DFT results

r2SCAN+rVV10 run on alpha-cristobalite SiO2(101) with 4.9 surface hydroxyls per nm² present as single silanols, reaction O-H* + MoOCl4 → O-MoOCl3* + HCl, cell footprint 1.63 nm² finished: Bader charge of the reacting O atom at the transition state = -1.39 e, Bader charge of the reacting H atom at the transition state = 0.53 e, Bader charge of the reacting Mo atom at the transition state = 2.49 e, Bader charge of the reacting Cl atom at the transition state = -0.59 e